Within r2SCAN, interstitial H in cubic BAs (F-43m) (charge 0, C3v symmetry) is found to have a H-B bond distance at the defect in the 64-site cell with one k-point of 1.208 angstrom and a total magnetic moment (spin contribution) of 1 μB.